Calculated properties

the reaction CH3NCH2* + O* → CH3NCH* + OH* on Mo(110)
functional: optB88-vdW//rev-vdW-DF2
remark: the same calculation in rev-vdW-DF2 missed its lab check; a lower path, on which other bonds change too, may exist
ΔE‡ from the separately adsorbed reactants: 1.57 eV

the reaction cyclo[CCCH2CH2CH(O)CHCH2CH2]* + O* → cyclo[CCCH2CH2CCH(O)CH2CH2]* + OH* on Ir(211)
functional: optB88-vdW//rev-vdW-DF2
remark: the same calculation in rev-vdW-DF2 missed its lab check; a lower path, on which other bonds change too, may exist; a much lower path may exist
ΔE‡ from the separately adsorbed reactants: 2.39 eV

reaction Rh(EtCp)(chd)* + O* → Rh(cyclo[CH2CHCHCHCHCH])(EtCp)* + OH* on Rh(111), chd: 1,3-cyclohexadiene
functional: r2SCAN+rVV10//rev-vdW-DF2
remark: the same calculation in rev-vdW-DF2 missed its lab check; the slab's lower magnetic state isn't used
ΔE‡ from the separately adsorbed reactants: 1.25 eV

surface reaction CHCHCCH* + O* ⟶ CHCHCC* + OH* on the Ru(10-15) slab
functional: rev-vdW-DF2
remark: this method missed its lab check
ΔE‡ from the separately adsorbed reactants: 1.34 eV